First-principles data

non-crystalline InGaZnO4, O atom (bonded to 2 Ga and 1 Zn at 1.83 to 1.91 Å), melt-quench model no. 6, without defects by r2SCAN with semicore states (remark: such values missed their lab check; a learned potential made the glass) → quadrupole coupling C_Q of ¹⁷O 5.39 MHz